First-principles data

| crystal | system | functional | remark | result |
|---|---|---|---|---|
| Si0.5Ge0.5(100)-(2×1), with one Cl on each dimer atom | etch step (*Si)SiCl3 + *Ge-Cl → *Si-*Ge + SiCl4(g), where the two that stay were already bonded before the step (SiCl4 leaving, with a neighbour's Cl; once the site has reacted with 2 HCl), at the Si that starts bonded to Cl at 2.04, Cl at 2.04, Cl at 2.04 and Si at 2.38 Å, whose 2.38 Å bond breaks, 1.22 nm² cell | r²SCAN+rVV10 | includes the strain of a crowded layer; may include the relief of strain in an etched pit; one random arrangement of the alloy | ZPVE correction to the reaction energy with the products desorbed and separated -0.04 eV |
| bare, siloxane-bridged (0001) surface of α-quartz SiO2 | reaction SiH2(NEt2)2 → SiH2(NEt2)* + NEt2* (dissociative adsorption), 1.44 nm² cell | r²SCAN+rVV10 | another bond may react more easily; may be largely strain | ZPE correction to ΔE_r, separated reactants → product 0.00 eV |
| β-Si3N4(0001) with 6.0 NH2 and 6.0 NH per nm² | etch step (*N)2(*NH)Ti(NH2) + HF(g) → (*N)2(*NH)TiF + NH3(g) (HF replacing NH2; Ti in place of the reacting Si atom), 1.50 nm² cell | r²SCAN+rVV10 | - | vibrational zero-point energy of the separated products relative to that of the separated reactants 0.07 eV |
| otherwise H-covered Si(001) with a (2×1) reconstruction | reaction SnH2* → Sn* + H2(g) (elimination from an adsorbed fragment; the group's H leaves with one of its own H atoms) bridging the two atoms of one dimer (Si and Si), 2.36 nm² cell | r²SCAN+rVV10 | - | zero-point correction to ΔE_rxn, to the separated products -0.08 eV |